Computed values

TiV4W (F-43m), -1% biaxial strain in the (001) plane
functional: SevenNet-l3i5 (machine-learned potential)
lowest zone-centre optic mode frequency (negative when imaginary): 108.0 1/cm

K2HfH6 (P-62m)
functional: BLYP
lowest zone-centre optic mode frequency (negative when imaginary): 71.22 1/cm
direction-averaged optical dielectric constant: 3.513
long-wavelength refractive index n∞ averaged over polarisation directions: 1.874
linear birefringence (e-ray index minus o-ray index): 0.183

NiSn4 (I4/mmm)
functional: GGA-PBEsol
lowest zone-centre optic mode frequency (negative when imaginary): 30.04 1/cm

Sr2Zn2O2SeTe (P3m1)
functional: GGA-PBEsol
lowest zone-centre optic mode frequency (negative when imaginary): 46.35 1/cm